Simulation summary

r²SCAN + T-matrix and Boltzmann transport predicts that Ba_Al in sapphire (Al₂O₃) (defect charge -1, Ba in a relaxed off-site position, scattering by free carriers excluded, 1e20 defects per cm³, mean over crystal directions) (remark: this method missed its lab check on dopants that give free carriers; the defect's scattering is probably a little low) has a κL (300 K, boundary MFP 20 nm) of 9.97 W/m-K, a κL (300 K, boundary MFP 100 nm) of 14.9 W/m-K and a κL (300 K, boundary MFP 1000 nm) of 21.1 W/m-K.
r²SCAN+rVV10 gives one aluminum atom on an unsupported 1H-WSe₂ monolayer with two neighbouring columns of selenium removed (at the site where it adsorbs) (remark: this method missed its lab check) a magnitude of z relative to the sheet midplane of 1.93 Å.
ωB97M-V/SMD//B3LYP-D4 with no outer waters predicts that the reaction [Ru(H₂O)₆]³⁺ + C₄H₄NO₂⁻ ⇌ [Ru(C₄H₄NO₂)(H₂O)₅]²⁺ + H₂O in aqueous solution (ligand, in any protonation state: succinimidate) (remark: this method missed its lab check; the method's mean absolute error on like measurements is 8.1 log units) has a log₁₀ K_bind (25 °C) of 23.0 and a standard reaction free energy ΔG° at 25 °C of -131.5 kJ mol⁻¹.
r2SCAN gives vacancy-compensated Cr-doped Pca2₁ HfO₂, Cr on 6.25% of cation sites and vacancies on 1.56% of O sites (fully relaxed, one Hf₃₀Cr₂O₆₃ special quasirandom structure (SQS), single-domain, x_1 along the long axis and x_3 along P, with P referenced to fluorite) (remark: not checked against measurements) a second-order elastic constant C11 of 351 GPa, a second-order elastic constant C22 of 399 GPa, a second-order elastic constant C33 of 383 GPa, a second-order elastic constant C23 of 129 GPa, a second-order elastic constant C13 of 101 GPa and a second-order elastic constant C12 of 138 GPa.
HSE06 on r²SCAN geometries gives a Zn atom (bonded to 4 O; 2.53 Å from the defect) at interstitial H (charge -1; as a hydroxyl; nearest metals Zn at 2.4 Å, Zn at 2.5 Å, Zn at 2.6 Å, Zn at 2.6 Å and Zn at 2.7 Å) in amorphous oxide of In and Zn in the atomic ratio 1:3 (remark: such values missed their lab check; a learned potential made the glass; it may ionize in a larger cell; metals trap two of the electrons, and in HSE06 such forms are almost never as stable as charge +1) a C_Q(⁶⁷Zn) of -16.8 MHz.
r²SCAN + T-matrix and Boltzmann transport gives Au_In in zinc blende InP (F-43m, no. 216) (N_defect = 1e20 cm^-3, charge state -2, free-carrier scattering omitted) (remark: this method missed its lab check on dopants that give free carriers) a mode-averaged phonon scattering rate at 0.5 THz due solely to defect-induced mass disorder of 0.029 ns⁻¹, a mode-averaged phonon scattering rate at 1 THz due solely to defect-induced mass disorder of 0.91 ns⁻¹, a mode-averaged phonon scattering rate at 1.5 THz due solely to defect-induced mass disorder of 24 ns⁻¹, a mode-averaged phonon scattering rate at 2 THz due solely to defect-induced mass disorder of 23 ns⁻¹ and a mode-averaged phonon scattering rate at 3 THz due solely to defect-induced mass disorder of 13 ns⁻¹.
PBEsol gives migration of the O interstitial in C54-TiSi₂ (path: the lowest for long-range travel along one line) (remark: a rival form or path lies close; not checked against measurements) a minimum eigenvalue of ΔPij = Pij(saddle) − ⟨Pij(ground state)⟩, averaged over orientations, P being the elastic dipole tensor (positive for expansion) of -10.1 eV, a middle principal value of the elastic dipole difference between the transition state and the orientational average of the ground state, positive for expansion of 1.7 eV and a largest eigenvalue of ΔPij = Pij(saddle) − ⟨Pij(ground state)⟩ averaged over orientations (positive for lattice expansion) of 10.4 eV.
r²SCAN-D4//ωB97X-D3(BJ) gives gaseous Mo(Me-amd)2⁺ (quartet, cation of: bis(N,N'-dimethylacetamidinato)molybdenum) (remark: the doublet is spin-contaminated, so the true gap may differ much) an electronic energy difference E(doublet) − E(quartet) of 0.34 eV.